Calculated properties

compound	space group	system	theory	calculated direct band gap [eV]	experimental value
PbFCl-type SrFI	-	at the lattice parameters of BaFI	DFT-HSE06	5.102	-
YAlO3 (yttrium orthoaluminate)	R-3c	(0001) plane strained biaxially by +1.2%	DFT-PBEsol	4.918	-
K3RbCdAs2	R3m	-	r2SCAN+D3(BJ)-ATM	1.100	-
LiZnPO4	I-4	+1% uniaxial strain along [100]	r2SCAN+D3(BJ)-ATM	5.818	-
HgSiPH	P3m1	-	r2SCAN+rVV10	1.784	-
HfZrGeS6	P3m1	-	evGW0@r2SCAN	2.225	-
Sc2HgSe2Te2	C2	-	GW (G0W0@HSE06)	2.632	-
ZrHfPb2O6	P1	at a pressure of 3 GPa	DFT-PBEsol	2.586	-
Zn2SnMgO4	Pmm2	-	DFT-HSE06	0.331	-
GaInP2	P3m1	at a pressure of 0.5 GPa	DD-r2SCANH	1.513	Ga0.5In0.5P (alloy, F-43m) at ambient pressure: band gap = 1.92 eV (298 K, totally disordered alloy, near 1:1 Ga:In)
Li4SrP2	R-3m	-	DFT-HSE06	2.483	-
Sr3BaS4	Pm-3m	-	DFT-r2SCAN	2.742	-
InGa3NP2As	Pmm2	-	GW (G0W0@r2SCAN)	0.671	-
TlKS	P3m1	-	N12-SX	2.371	-
AuSr2O2Cl	R-3m	-	DFT-HSE06	3.902	-
Ti2IClBr4	Pm	-	HSE06+D3(BJ)	1.570	-